First-principles data

Formula; Case; Functional; Shortest Ru-Si contact [Å]; Shortest Ru-Ni contact [Å]; Bader charge of the Ru solute [e]; Expansion normal to the boundary relative to the clean boundary [Å]
(110)-twinned MnP-type NiSi with Si replaced by Ru at the twin boundary; 1.47 solute atoms per nm²; r²SCAN; 2.30; 2.51; -0.55; 0.00